| formula | symmetry | case | theory | remark | isotropic ²⁷Al hyperfine coupling a [MHz] | axial ²⁷Al hyperfine coupling b (A∥ = a + 2b) [MHz] |
|---|---|---|---|---|---|---|
| α-Al2O3 | R-3c | Mg on Al's site next to N on O's site, charge -1, spin 1/2, about C1 symmetry, nucleus: Al with 1 N at 1.88 Å and 5 O at 1.88 to 1.97 Å, 1.88 Å from the atom with the most spin | DD-PBE0 on HSE06 geometries | the isotropic part lacks core polarization | -27.1 | 1.47 |